A substitutional Fe impurity at the Bi site in strontium bismuth oxide (Sr<sub>3</sub>BiO<sub>6</sub>) [R-3] (1 out of 4) was studied in DFT-PBEsol, where its ΔE<sub>sub</sub> equals -0.9 eV.
Neutral Cu on the Ni site in Ba-Ni-Cu compound Ba<sub>2</sub>NiCu [R3m] (supercell size: 28 atoms) was studied in DFT-PBEsol, where its density of states within about 0.4 eV of the Fermi energy equals 0.838 states/eV per atom.